First-principles data

When monoclinic WO2 (P2_1/c, no. 14) is calculated with BLYP, the a is 5.669 Å, the lattice constant b is 4.974 Å, the c-axis lattice parameter is 5.761 Å and the β is 120.53 deg. Experiment gives it a = 4.86, c = 2.77 Å (distorted rutile, rutile-type subcell of distorted form, on the paper's own axes).
When orthorhombic TaBiO4 is calculated with PBE0, the enthalpy of formation is -2.28 eV/atom.
We ran HSE06+D3 on orthorhombic strontium magnesium tin selenide (SrMgSnSe4) (Fdd2, no. 43) and found that its calculated minimum direct band gap is 2.94 eV.
We ran HSEsol on tetragonal strontium iron arsenide (SrFe2As2) (I4/mmm, no. 139) and found that its site-resolved spin magnetic moment of Fe is 3.17 μ_B. In the lab, it shows an ordered moment of 0.94 μB (for Fe).